- clean monoclinic HfO$_{2}$(-111) slab, O atom (bonded to C; 5.3 Å above the adsorbate-free surface's top heavy atom) of intact adsorbed Mo(CO)6, surface coverage 0.76 nm⁻²: r2SCAN+rVV10 bond length O-C 1.14 Å
- amorphous SiO$_{2}$ with 4.1 OH groups/nm², O atom (in a molecule with no bond to the surface; bonded to C and Si) of intact adsorbed SiPh(OMe)3, surface coverage 0.69 nm⁻²: r2SCAN+rVV10 (remark: one small patch, and a learned potential made the glass; the surface is metastable, as it has a lower form) bond length O-C 1.43 Å, bond length O-Si 1.62 Å, height above the adsorbate-free surface's top heavy atom 2.5 Å
- Mo(110), with half a layer of O in threefold hollows (2×1), O atom (bonded to C, and to 2 Mo of the surface) of intact adsorbed CO2, coverage 0.89 per nm²: r2SCAN+rVV10 bond length O-C 1.35 Å, shortest bond length O-Mo (to the surface) 2.16 Å, longest bond length O-Mo (to the surface) 2.19 Å, height above the adsorbate-free surface's top heavy atom 0.6 Å
- bare Ru(0001) slab, O atom (in C5H7CuO2; bonded to C, and to Ru of the surface) of the adsorbed product of the step Cu(acac)2 → Cu(acac)* + acac*, surface coverage 0.99 nm⁻²: r2SCAN+rVV10 (remark: the product may have lower forms) bond length O-C 1.28 Å, bond length O-Ru (to the surface) 2.10 Å, height above the adsorbate-free surface's top heavy atom 2.1 Å